{"compound": "Cu1 Mn1 Se2", "space_group": "P-42m, #111", "method": "r2SCAN", "Cu–Se nearest-neighbor distance [Å]": 2.41, "Mn–Se nearest-neighbor distance [Å]": 2.47}
{"compound": "Ca2 Zn3", "space_group": "Cmcm, #63", "method": "r2SCAN", "Zn–Zn nearest-neighbor distance [Å]": 2.52, "Ca–Zn nearest-neighbor distance [Å]": 3.09}
{"compound": "Co1 Ge3 Y1", "space_group": "I4mm, #107", "method": "r2SCAN", "Co–Ge nearest-neighbor distance [Å]": 2.23, "Y–Ge nearest-neighbor distance [Å]": 3.05}
{"compound": "C3H3N3S3", "space_group": "P-1", "method": "r²SCAN+rVV10", "H–N nearest-neighbor distance [Å]": 1.02, "C–N nearest-neighbor distance [Å]": 1.35, "C–S nearest-neighbor distance [Å]": 1.64}
{"compound": "Ag4 Al1 Mg1", "space_group": "Amm2, #38", "method": "r2SCAN", "Ag–Al nearest-neighbor distance [Å]": 2.77, "Mg–Ag nearest-neighbor distance [Å]": 2.84}
{"compound": "Ir3 P4 Ru1 Y2", "space_group": "P-4m2, #115", "method": "r2SCAN", "Ir–P nearest-neighbor distance [Å]": 2.33, "Ru–P nearest-neighbor distance [Å]": 2.41, "Y–P nearest-neighbor distance [Å]": 3.05}
{"compound": "Mn1 O6 Ra1 Sr1 W1", "space_group": "F-43m, #216", "method": "r²SCAN+U", "W–O nearest-neighbor distance [Å]": 1.93, "Mn–O nearest-neighbor distance [Å]": 2.18, "Ra–O nearest-neighbor distance [Å]": 2.90, "Sr–O nearest-neighbor distance [Å]": 2.90}
{"compound": "BaZn5Ga7", "space_group": "Imm2", "method": "r2SCAN", "Zn–Zn nearest-neighbor distance [Å]": 2.61, "Ga–Ga nearest-neighbor distance [Å]": 2.67, "Zn–Ga nearest-neighbor distance [Å]": 2.72, "Ba–Ga nearest-neighbor distance [Å]": 3.32}